First-principles data

KAgCl3 [I4/m]; HSEsol; net spin moment: 0.00 μB/atom
AlSiCN [P3m1]; r2SCANh; net spin moment: 0.00 μB/atom
CsBi2CuS4 [R3m]; HSE06; calculated minimum direct band gap: 0.73 eV
AgAuO2 [P21/c]; HSE06; V/N: 14.8 A^3/atom
CdNiC2N2 [P31m]; the learned potential PET-OMATPES, at its own relaxed structure and not DFT's; volume V after geometry optimisation with a machine-learned force field: 13.81 A^3/atom
CuPdTa2S6 [C2/m]; the learned potential PET-MAD, at its own relaxed structure and not DFT's; volume V after geometry optimisation with a machine-learned force field: 16.99 A^3/atom; ML-potential energy of formation for structures optimised with the same potential: -0.795 eV atom⁻¹; machine-learned force field energy above the hull of competing phases at MLFF-optimised geometries: 114 meV per atom
ZnSO4 [P-1]; r²SCAN; clamped-ion permittivity ε_∞ computed with the r2SCAN functional: 1.87
Zn3As2 [Aea2]; HSE06; calculated band-gap energy: 0.52 eV; vs experiment: Zn3As2 (tetragonal): band gap 0.93 eV (300 K)
GdNiSi [Pnma]; PBE; formation energy from the elements: -0.78 eV atom⁻¹
MnB2O4 [I-4]; r2SCAN+U+rVV10; V/N: 8.7 A^3/atom
Ag3CuF6 [I4/m]; r2SCAN+rVV10; largest atomic magnetic moment: 1.04 μB; μ_0M_s: 0.00 T; energy by which FM order is favored over the best competing order: -31 meV per magnetic atom
Rb2FePdF6 [I4/mmm]; r2SCAN+U; net spin moment: 0.20 μB/atom
LiSrScF6 [P312]; DD-r2SCANH with spin-orbit coupling; smallest vertical gap relative to the band gap E_g, both from DD-r2SCANH: 0.05 eV
NaMnWBr6 [P312]; r2SCAN+U; largest atomic magnetic moment: 4.60 μB; μ_0M_s: 0.10 T; energy by which FM order is favored over the best competing order: -7 meV per magnetic atom
Co2Be3Si [C2]; r²SCAN; V/N: 9.0 A^3/atom
LiTi4MoAl4 [P4/m]; r²SCAN; net spin moment: 0.00 μB/atom